Calculated properties

We ran r2SCAN on an O atom (bonded to 3 Ga; 2.75 Å from the defect) at interstitial H (charge -1; as H on metal; nearest metals Ga at 1.5 Å, Ga at 2.2 Å, Ga at 2.6 Å, Ga at 3.2 Å and Ga at 3.3 Å) in amorphous In-Ga mixed oxide with a molar In-to-Ga ratio of 1:5 (remark: not checked against measurements; a learned potential made the glass; usually not the lowest form at this charge; without the cell's charged background, about 0.2 eV higher per unit of positive charge; with the core hole its sign may differ) and found that its initial-state chemical shift of the O 1s binding energy from its mean in the defect-free film is 0.03 eV and its initial-state ΔBE(O 1s) vs. the same atom without the defect is 0.16 eV.

We ran r2SCAN+rVV10 on the band of the bend of OH bonded to Si (mixed with the Si-O stretch of OH bonded to Si; motion of the slab's own bonds; 2 modes per cell) at the reacting site after the step O-H* + SiMe3(NMe2) → O-SiMe3* + HNMe2 on Si$_{0.5}$Ge$_{0.5}$(100) surface with OH on the dimer Si and H on the dimer Ge, in a zigzag pattern along each row (supercell cross-section 1.2 nm²) (remark: one random arrangement of the alloy; the product may have lower forms) and found that its lowest harmonic frequency in the band is 901 cm-1 and its highest harmonic frequency in the band is 905 cm-1.

When Re on Al's site in ScAl (Pm-3m) is calculated with RPBE on r2SCAN geometries (remark: not checked against measurements), the defect formation energy of dissolved Re, chemical potentials fixed by bulk Re and bulk Al is -0.09 eV.

When an O atom (bonded to 3 In and 1 Ga at 2.07 to 2.27 Å) in amorphous In-Ga-Zn oxide (In:Ga:Zn = 3:2:1) (defect-free, quenched sample 7) is calculated with r2SCAN with semicore states (remark: such values missed their lab check; a learned potential made the glass), the ¹⁷O quadrupolar coupling constant C_Q is 2.70 MHz.

We ran LDA on polar orthorhombic (Pca21) HfO2 with Sr on 3.12% of the cation sites, compensating vacancies on 1.56% of the O sites and uncompensated vacancies on 3.12% of the O sites (stress-free, one quasi-random Hf31SrO61 cell) (remark: not checked against measurements) and found that its a-axis lattice parameter is 5.192 Å, its b-axis length is 4.975 Å and its lattice constant c is 5.005 Å.

We ran ωB97M-V//ωB97X-D3(BJ) on the gas-phase dissociation CrCp(OH) → Cr(OH) + Cp (remark: not checked against measurements) and found that its D_0 is 3.30 eV.

We ran r2SCAN on an O atom (bonded to 3 In and 2 Zn; to 3 In and 1 Zn without the defect; 2.79 Å from the defect) at an O vacancy holding two H (charge 0; as two H on metals; the missing O was bonded to 3 In and 1 Zn; nearest metals In at 2.1 Å, In at 2.1 Å, Zn at 2.3 Å, In at 2.5 Å and Zn at 2.9 Å) in non-crystalline In–Ga–Zn oxide with [In]:[Ga]:[Zn] = 3:1:1 (remark: such values missed their lab check; a learned potential made the glass) and found that its ¹⁷O quadrupolar coupling constant C_Q is -1.29 MHz and its η (EFG) is 0.41.

When cubic copper iodide CuI (F$\bar{4}$3m) ([100] tensile deformation with full transverse and shear relaxation) is calculated with PBEsol (remark: the same calculation in r2SCAN missed its lab check; in r2SCAN an instability sets in before the peak), the theoretical tensile strength, taken at the first true-stress peak is 16.0 GPa.

We ran LAK on r2SCAN geometries on an O atom (bonded to 3 Ga at 1.85 to 1.92 Å) in non-crystalline In–Ga–Zn oxide with [In]:[Ga]:[Zn] = 1:2:1 (sample 7, generated by quenching, no defect introduced) (remark: such values missed their lab check; a learned potential made the glass) and found that its ¹⁷O quadrupolar coupling constant C_Q is 4.49 MHz.

We ran transition-state theory on RPBE with r2SCAN+rVV10's prefactor on one Hf adatom at the A step of Re(0001), the step with a square microfacet (remark: the same calculation in r2SCAN+rVV10 missed its lab check on barriers) and found that its single-path rate of terrace migration by hopping at 25 °C is 1.1e+10 s⁻¹ and its single-path rate of terrace migration by hopping at 100 °C is 2.9e+10 s⁻¹.

We ran r2SCAN with a full core hole on an O atom (neighbours Ga at 1.85 Å (which has 4 O), In at 2.06 Å (5 O), In at 2.14 Å (6 O)) in melt-quenched amorphous InGaZnO$_4$ (quench rate 270 K/ps) (defect-free, melt-quenched sample 5, broadened by 1 eV, energy scale aligned to the experimental peak of ZnO) (remark: such values missed their lab check; a learned potential made the glass) and found that its O K-edge onset energy (σ = 0.25 Mb) is 531.92 eV, its normalized first moment of the O K-edge XAS spectrum over 528–548 eV is 538.60 eV, its oxygen K-edge absorption peak energy (1st of 3 peaks) is 533.5 eV, its position of the 2nd of 3 oxygen K-edge absorption peaks is 540.1 eV and its O K-edge absorption peak energy (3rd of 3 peaks) is 545.3 eV.

When the band of the antisymmetric Si-N stretch of N bonded to Hf and three Si (the lower in wavenumber of 2 such; one mode per cell) at the reacting site after the step N-H* + HfCl4 → N-HfCl3* + HCl on a-Si$_3$N$_4$ surface model with NH$_2$ and NH terminations (areal densities of 4.3 and 4.3 nm⁻², respectively) (supercell cross-section 1.2 nm²) is calculated with r2SCAN+rVV10 (remark: one small patch, and a learned potential made the glass; the product may have lower forms), the average length of the bonds undergoing the stretching vibration is 1.789 Å, the Cartesian force constant of the bonded pair projected onto the bond axis is 10.8 eV/Å² and the assigned motion's contribution to the vibrational band is 74 %.

When Fe on Ga's site next to Li on Ga's site in wurtzite GaN (P63mc) (charge +1, spin 3, about Cs symmetry, nucleus: N with 1 Fe at 1.84 Å, 2 Ga at 1.96 Å and 1 Li at 2.04 Å, 1.84 Å from the atom with the most spin) is calculated with HSE06 (remark: may be spin-contaminated), the PAW-sphere p spin population of the atom is -0.172 electrons.

When a La–La defect pair (La$_{\mathrm{Zr}}$–La$_{\mathrm{Hf}}$) in hafnium zirconium oxide HfZrO$_4$ (Pc) (polar orthorhombic phase, Hf and Zr in alternate (001) planes, charge 0, atom: O with 1 O at 1.50 Å, 2 Hf at 2.21 to 2.27 Å and 1 Zr at 2.40 Å, 4.5 Å from the defect) is calculated with HSE06 ΔSCF on r2SCAN geometries (remark: such values missed their lab check), the O 1s XPS chemical shift vs. the equivalent site in the defect-free crystal is 3.32 eV and the O 1s core-level shift with respect to the site-averaged pristine bulk value is 3.08 eV.

When the I adatom on PF$_3$-precovered, Si-terminated CoSi$_2$(111) (1.8 PF$_3$ per nm²) (cell cross-section 1.12 nm^2) is calculated with rev-vdW-DF2, the closest I(ads)–Co(surf) contact is 2.67 Å and the closest I(ads)–Si(surf) contact is 2.71 Å.

When a Fe interstitial defect in sapphire (Al$_2$O$_3$) (total magnetization (μB): 0 for q = +2, 1 for q = +1, metastable minimum for q = +1) is calculated with HSE06 (remark: the spin is unsure; a lower electronic state was found; such barriers missed their lab check, and real ones can be far lower), the Marcus electron-capture barrier, q = +2 is 0.35 eV, the classical barrier for hole capture at charge state +1 (configuration-coordinate diagram) is 2.04 eV and the Marcus-theory energy barrier to hole capture, initial charge +1 is 1.71 eV.

When CH$_2$* → CH* + H* on the Si-terminated MnP-type RhSi(011) surface (b < a < c setting) with 12.6 Si nm⁻² preadsorbed (cell cross-section 1.58 nm^2) is calculated with RPBE//rev-vdW-DF2 (remark: the search may have missed a lower arrangement of the layer), the reaction barrier measured from the adsorbed reactant is 1.60 eV, the reverse activation barrier from the separately adsorbed products is 1.92 eV and the transition-state destabilisation relative to the clean surface, both energies referenced to the gas (positive = less stable) is -0.58 eV.

When the etch step (*Si)(*SiH)2Si• + NF3(g) → (*Si)(*SiH)2SiF + NF2(g) (the dangling bond taking F from NF3) on Si(110) surface with each topmost Si atom bonded to one H atom (supercell cross-section 1.25 nm²) is calculated with transition-state theory on RPBE//r2SCAN+rVV10 (remark: r2SCAN+rVV10 missed its lab check on barriers; semilocal DFT tends to lower or remove radicals' barriers), the log base 10 of the number of barrier crossings per second per open site from the gas at 25 °C and 1 Torr is -0.5, the log base 10 of the number of barrier crossings per second per open site from the gas at 250 °C and 1 Torr is 1.1 and the log base 10 of the number of barrier crossings per second per open site from the gas at 600 °C and 1 Torr is 2.2.

When Fe on La's site in hexagonal La2O3 (P-3m1) (charge +2, spin 7/2, about Cs symmetry, nucleus: O with 1 Fe at 1.91 Å and 3 La at 2.61 to 2.85 Å, 1.91 Å from the atom with the most spin) is calculated with r2SCAN on HSE06 geometries, the nuclear quadrupole coupling constant of ¹⁷O is 0.69 MHz and the spin-up minus spin-down electron count in the atom's Voronoi cell is 0.505 electrons.

We ran rev-vdW-DF2 on N(ads) on Rh(111) with an existing CO coverage of 9.9 nm⁻² (cell cross-section 1.01 nm^2) and found that its closest N(ads)–Rh(surf) contact is 1.90 Å.

We ran r2SCAN on a vacancy–Si defect pair (V$_{\mathrm{O}}$–Si$_{\mathrm{Hf}}$) in monoclinic HfO$_2$ (P2$_1$/c) (O site in a shell of 3 Hf, mean radius 2.08 Å, charge states 0 and -1 with net moments of 0 μB and 1 μB respectively) (remark: one vibration describes it poorly; from an extrapolated curve; such barriers missed their lab check, and real ones can be far lower) and found that its classical barrier for electron capture at charge state 0 (configuration-coordinate diagram) is 0.11 eV and its Marcus electron-capture barrier, q = 0 is 0.02 eV.

We ran optB88-vdW on rev-vdW-DF2 geometries on an ordered monolayer of the carboxylic acid C13H23F3O2 (R-COOH → RCOO* + ½ H2, R = 12,12,12-trifluorododecyl) on bare Ir(111) substrate (remark: this kind of calculation missed its lab check) and found that its packing density with the lowest energy per molecule among 3.14, 3.93 and 4.49 is 4.49 molecules/nm².

We ran binary-encounter-Bethe (BEB) theory on G0W0 levels//ωB97X-D3(BJ) on gaseous AuCl3 (name: gold trichloride) (remark: not checked against measurements) and found that its electron-impact total ionization cross section (TICS) at 12 eV is 0.216 Å², its electron-impact total ionization cross section (TICS) at 15 eV is 2.11 Å², its electron-impact total ionization cross section (TICS) at 20 eV is 5.85 Å², its electron-impact total ionization cross section (TICS) at 30 eV is 10.9 Å², its electron-impact total ionization cross section (TICS) at 50 eV is 14.9 Å² and its electron-impact total ionization cross section (TICS) at 70 eV is 15.7 Å².

When an O atom (bonded to 1 Ga and 2 Zn; 2.46 Å from the defect) at an O vacancy holding one H (charge +1; as H on metal; the missing O was bonded to 2 Ga and 2 Zn; nearest metals Zn at 1.8 Å, Ga at 1.9 Å, Ga at 2.4 Å, Zn at 2.4 Å and Ga at 3.5 Å) in non-crystalline In–Ga–Zn oxide with [In]:[Ga]:[Zn] = 1:3:6 is calculated with LAK on r2SCAN geometries (remark: such values missed their lab check; a learned potential made the glass), the ¹⁷O quadrupolar coupling constant C_Q is 3.55 MHz.